DFT results

Ir₂Ni₃Pt₂ (C2/m, monoclinic) | r2SCAN meta-GGA | electric field gradient Vzz at Ir -2.40 ×10²¹ V/m² | EFG asymmetry parameter η at the Ir site 0.42 | modulus of the iridium nuclear quadrupole coupling e²Qq/h 47.4 MHz | highest Ir NQR frequency 24.4 MHz | electric field gradient Vzz at Pt 2.48 ×10²¹ V/m² | EFG asymmetry parameter η at the Pt site 0.03
AgPtAsS2 (Cmc21) | r2SCAN + spin-orbit coupling (remark: The undoped crystal's own electrons and holes change the coefficient by 10 μV/K or more up to 10¹⁸ per cm³ at 300 K, up to 10¹⁹ at 600 K and up to 10²⁰ at 900 K, and the second set's often at heavier doping and lower temperature too. Those values, of which some even have their sign reversed, hang on the gap, and on giving electrons and holes the same relaxation time. r2SCAN usually makes a gap too narrow. HSE06 gives these bands a gap of 0.69 eV) | Seebeck coefficient S (undoped, DOS scattering, 900 K) -4 uV/K
InIrRuSc (Pmmm, orthorhombic) | r2SCAN meta-GGA | electric field gradient Vzz at Ir -13.9 ×10²¹ V/m² | EFG asymmetry parameter η at the Ir site 0.94 | modulus of the iridium nuclear quadrupole coupling e²Qq/h 275 MHz | highest Ir NQR frequency 156 MHz
I-42d AgAlTe2(110) on P4/nmm BiOF(001) | r2SCAN+rVV10 with HSE06 band edges (remark: this method missed its lab check) | CBO (film relative to the substrate) 0.99 eV
AgGeO₅Sb (C2/c, monoclinic), Sb-site W (W_{Sb}), growth conditions most conducive to defect formation | r2SCAN with HSE06 band edges (remark: further charges may be stable) | ΔEf(q = +1) with the Fermi energy at the VBM -0.70 eV | ΔEf(q = 0) with the Fermi energy at the VBM 1.37 eV
Sc4Co3Pt (Pmmm) | r2SCAN + spin-orbit coupling | m_orb(Pt) for M ∥ c 0.022 Bohr magnetons
PtSi₃Y (I4mm, tetragonal) | r2SCAN meta-GGA | electric field gradient Vzz at Pt -4.76 ×10²¹ V/m² | EFG asymmetry parameter η at the Pt site 0.00
Ga₂InNi₉ (P4/mmm, tetragonal) | r2SCAN + spin-orbit coupling | anisotropy constant K 0.059 MJ/m³ | magnetic anisotropy energy (MAE) 0.0057 meV per magnetic atom
NiAs-type barium oxide (P6₃/mmc, hexagonal), O-site S (S_{O}), growth conditions most conducive to defect formation | r2SCAN with HSE06 band edges | ΔEf(q = +2) with the Fermi energy at the VBM -0.39 eV | ΔEf(q = 0) with the Fermi energy at the VBM 1.34 eV
BaLa2In2S7 (Pbam), holes | HSE06 + spin-orbit coupling | peak τ-scaled power factor σS²/τ at room temperature 18 ×10¹⁰ W/(m K² s) | peak τ-scaled power factor σS²/τ at 600 K 27 ×10¹⁰ W/(m K² s) | peak τ-scaled power factor σS²/τ at 900 K 31 ×10¹⁰ W/(m K² s)
AuLaPdSn₂ (P2₁/m, monoclinic), 197Au Mössbauer spectrum | r2SCAN meta-GGA | ΔEQ(Au) -1.33 mm/s | electric field gradient Vzz at Au -12.5 ×10²¹ V/m² | EFG asymmetry parameter η at the Au site 0.08
Fr3Rb2AuSb2 (R-3m) | r2SCAN+rVV10 | electric field gradient Vzz at Au -51.1 ×10²¹ V/m² | EFG asymmetry parameter η at the Au site 0.00
alpha-vanadium(V) oxide, vanadium-site Mo (Mo_{V}), growth conditions most conducive to defect formation | r2SCAN+rVV10 with HSE06 band edges (remark: further charges may be stable) | formation energy ΔEf with the Fermi level at the center of the bandgap -0.62 eV
amorphous AlN, Se on Al's site, mean over sites | HSE06 hybrid DFT (remark: this method failed its lab check in oxides; a learned potential made the glass) | (2+/0) CTL above the VBM 0.88 eV | (2+/0) CTL below the CBM 2.63 eV
F₆IrMg (P312, trigonal) | r2SCAN meta-GGA | Ir spin moment magnitude (with SOC) 0.07 Bohr magnetons
theta-Al2O3 (C2/m), vacancy of O next to a vacancy of O | HSE06 hybrid DFT (remark: v_O–v_O(+3) is lower with its parts further apart) | metastable (3+/2+) CTL above the VBM 2.02 eV | metastable (3+/2+) CTL below the CBM 4.55 eV
MoSe₂Te₂W (P3m1, trigonal) | r2SCAN + spin-orbit coupling | energy separation of the spin-split valence bands 470 meV
P-43m Cu3TaS4(110) on Fd-3m La2Zr2O7(110) | r2SCAN+rVV10 | ideal work of separation (W_sep) 0.59 J/m² | interface dipole potential 3.35 eV
IrNi₃V (Cm, monoclinic) | r2SCAN + spin-orbit coupling | orbital moment μL of V with magnetisation parallel to [103] -0.015 Bohr magnetons | orbital moment μL of Ir with magnetisation parallel to [103] 0.043 Bohr magnetons | V orbital moment for magnetization along the b axis -0.006 Bohr magnetons | Ir orbital moment for magnetization along the b axis 0.043 Bohr magnetons
ZnInGaO₄ (IGZO) (#160), K atom occupying a Zn lattice site | DD-RSH-CAM (remark: further charges may be stable; this method failed its lab check on such levels) | (+/0) CTL above the VBM 1.72 eV | (+/0) CTL below the CBM 2.75 eV
Br₄Cl₃TeV₃ (P1, triclinic) | r2SCAN+U+rVV10 | hole mass mh along the layers 6.1 m₀ | density of states effective mass of holes 4.4 m₀ | 300 K effective density of valence-band states NV 2.4e+20 cm⁻³ | splitting between the top valence band and the next same-spin band 0.13 eV | E_VBM − E_VBM(opposite spin) 0.32 eV
fcc Au (111) on a monoclinic Bi₂Se₃O₁₀ (110) substrate | r2SCAN+rVV10 with HSE06 band edges (remark: this method failed a lab check: a barrier's change between two metals on one substrate) | Schottky barrier height for electrons 1.47 eV
Fe5ZnGa2 (I4/mmm) | r2SCAN + spin-orbit coupling | anisotropy constant K -0.17 MJ/m³ | magnetic anisotropy energy (MAE) -0.021 meV per magnetic atom
TiIrCu (Cmcm), 193Ir Mössbauer spectrum | r2SCAN meta-GGA | ΔEQ(Ir) -2.20 mm/s | electric field gradient Vzz at Ir -13.9 ×10²¹ V/m² | EFG asymmetry parameter η at the Ir site 0.37